Simulation summary

Within optB88-vdW, the (001) face of Nb₄SbSe₈ in F-43m, #216 (15.8 Å thick film) is found to have a work function of 5.04 eV.

A neutral Ba-site vacancy in Sn₂Mn₂Ba in I4/mmm, #139 (25-site supercell, all Δμ = 0 relative to the elemental phases) was studied in r2SCAN (remark: doubtful: it includes the strain energy of another functional's geometry), where its formation energy equals 3.44 eV.

Within PBEsol+DMFT, AgCuBiO4 in Imma is found to have a largest lasting moment of a d shell in the paramagnet of 0.841 μB and a largest instantaneous moment of a d shell of 0.942 μB.

Al-site Cd in Al₂V₃C in P4₁32, #213 (substituted fraction x = 1/8) was studied in revTPSS, where its density of states within about 0.4 eV of the Fermi level equals 0.518 states/eV per atom.

The (10-10) face of Sn₇Ti₁₀ in P-31m, #162 (14.1 Å thick film) was studied in r2SCAN, where its mean distance to the nearest neighbour equals 2.771 Å, its distance between the film's outermost nuclei equals 12.78 Å and its shortest distance between two atoms equals 2.715 Å.

The (11-20) face of AgScGe in P-6m2, #187 (10.8 Å thick film) was studied in r2SCAN, where its surface energy equals 1.34 J/m2.

Within r2SCAN+rVV10, Mg substituting for Ag in TiAg2Al9 in P4/mmm (1 in 8) (remark: doubtful: it includes the strain energy of another functional's geometry) is found to have a substitution energy of -0.35 eV.

Within PBEsol, a neutral Ta vacancy (site 1 of 2) in LuScTa2O8 in C2 (24-atom cell, from the pure elements) is found to have a formation energy of 16.82 eV.

A neutral Zr interstitial in Hf4ZrS10 in P-3m1 (60-atom cell) was studied in r2SCAN, where its theoretical widest gap near the Fermi level equals 0.295 eV and its theoretical gap between filled and empty levels equals 0.000 eV.

A neutral Al-site vacancy (site 5 of 6) in Al₆Cu₂AgNi in Cm, #8 (supercell of 30 atoms) was studied in HSE03, where its density of states within about 0.4 eV of the Fermi level equals 0.194 states/eV per atom.

Within r2SCAN+D3(BJ)-ATM, Se-site Cl (3-fold site) in As₂SSe₂ in C2/m, #12 (substituted fraction x = 1/12) is found to have a substitution energy of -0.43 eV.

Within LDA, the (100) face of TlKS in P2₁/m, #11 (5.6 Å thick film) (remark: doubtful: it includes the strain energy of another functional's geometry) is found to have a surface energy of 0.25 J/m2.

Within r2SCAN, a neutral In-on-Nb antisite in InNbO4 in Pnc2 (24-atom cell, from the pure elements) is found to have a formation energy of 8.56 eV.

GaInAsSb in P3m1, #156 was studied in PBEsol, where its formation energy equals -0.15 eV/atom.

Within r2SCAN, K-site Sr in AuKBr₆ in P-1, #2 (substituted fraction x = 1/4) is found to have a theoretical widest gap near the Fermi level of 1.343 eV and a theoretical gap between filled and empty levels of 0.000 eV.

The (110) face of RhFe₂Ti in F-43m, #216 (6.2 Å thick film) was studied in PBEsol (remark: doubtful), where its mean distance to the nearest neighbour equals 2.482 Å, its distance between the film's outermost nuclei equals 4.186 Å and its shortest distance between two atoms equals 2.437 Å.

PtTeSe₃S in P1, #1 was studied in rVV10, where its bulk modulus equals 37 GPa.

Al₂Sr in P6/mmm, #191 was studied in PET-OMat-S (machine-learned potential), where its volume equals 27.2 Å³/atom.

Within HSE06, Ga-site Zn in GaInLa₂ in P4/mmm, #123 (substituted fraction x = 1/8) is found to have a density of states within about 0.4 eV of the Fermi level of 0.452 states/eV per atom.

A nanosheet of Sn₅Mg₃O₈ in Cmm2, #35 (1-layer slab) was studied in rev-vdW-DF2 (remark: doubtful), where its ionization energy equals 5.08 eV.

Within rev-vdW-DF2, BiSc₂SbTe₆ in Cm, #8 is found to have a mean electron effective mass of 0.43 m_e.

Within HSE06, Sr2AuIn3 in Cm is found to have a density of states within about 0.2 eV of the Fermi level of 0.401 states/eV per atom.

The (010) face of GaCuV₂ in P2₁/m, #11 (6.2 Å thick film) was studied in HSE06, where its density of states within about 0.2 eV of the Fermi level equals 0.496 states/eV per atom.

spinel SnGe₂N₄ was studied in PBEsol, where its volume equals 11.0 Å³/atom.

Within HISS, the (001) face of monoclinic EuI₂ (7.7 Å thick film) is found to have an electron affinity of 2.13 eV.

Within MACE-MPA-0 (machine-learned potential), a neutral Ga-site vacancy (next to 7 Ga, 6 Ni and 1 Sc) in Ga₇Ni₅Sc in C2, #5 (26-site supercell, all Δμ = 0 relative to the elemental phases) is found to have a formation energy of 1.31 eV.

Within B3LYP, Sr3PbO5 in P-43m is found to have a theoretical band gap of 2.03 eV.

A (11-20) film of Y4C2Te (about 7 Å thick (on the ordered crystal's own axes)) was studied in r2SCAN, where its density of states within about 0.2 eV of the Fermi level equals 0.272 states/eV per atom.

Within HSE06, Sr₄PSbICl in P2/m, #10 is found to have a mean distance from I to its 6 nearest neighbours of 3.453 Å and a mean distance from Cl to its 6 nearest neighbours of 3.532 Å.

Within MACE-MPA-0 (machine-learned potential), Rh₃Mn₂Sb in P-3m1, #164 is found to have a volume of 15.2 Å³/atom.

AlPt₂ScCa in I-4m2, #119 was studied in LDA, where its density of states within about 0.4 eV of the Fermi level equals 0.579 states/eV per atom.

Within EAM (force field), Cu₃Pt in Fmmm, #69 is found to have a shear modulus (Hill average) of 52.56 GPa, a Young's modulus (Hill average) of 142.2 GPa, an elastic constant C11 of 189.2 GPa, an elastic constant C12 of 138.1 GPa, an elastic constant C13 of 146.6 GPa and an elastic constant C33 of 209.7 GPa.